Calculated properties

| crystal | symmetry | method | result |
|---|---|---|---|
| C22H30N4O12Zn3 | P-1, triclinic | r²SCAN+rVV10 shifted to the HSE06 gap | 589 nm refractive index for polarization 12° off the c-axis 1.56; index of refraction at 589 nm along a principal axis tilted 32° from b 1.70; principal refractive index at 589 nm (axis close to the bc-plane normal) 2.08 |
| C8H8BF2LiN2O4 | P21/m, monoclinic | r²SCAN+rVV10 shifted to the HSE06 gap | 589 nm refractive index for polarization 53° off the c-axis 1.46; refractive index along the b axis at 589 nm 1.55; index of refraction at 589 nm along a principal axis tilted 28° from a 1.68 |